Simulation summary

1. alumina (R-3c), brittle cleavage parallel to the (11-20) crystallographic plane, rhombohedral, corundum-structured: r²SCAN (remark: this method missed its lab check; leaves out plastic flow and lattice trapping) lowest mode-I Griffith critical stress intensity K_G among all crack-front directions 1.40 MPa m^0.5, maximum Griffith mode-I fracture toughness over crack-front directions 1.44 MPa m^0.5
2. MoSi2 (I4/mmm), cleavage on the (112) plane, C11b structure: r²SCAN (remark: this method missed its lab check; leaves out plastic flow and lattice trapping) lowest mode-I Griffith critical stress intensity K_G among all crack-front directions 1.51 MPa m^0.5, maximum Griffith mode-I fracture toughness over crack-front directions 1.57 MPa m^0.5
3. boron nitride (P63/mmc), brittle cleavage parallel to the (10-10) crystallographic plane, layered hexagonal structure: r²SCAN+rVV10 (remark: this method missed its lab check; leaves out plastic flow and lattice trapping) lowest mode-I Griffith critical stress intensity K_G among all crack-front directions 0.78 MPa m^0.5, maximum Griffith mode-I fracture toughness over crack-front directions 1.91 MPa m^0.5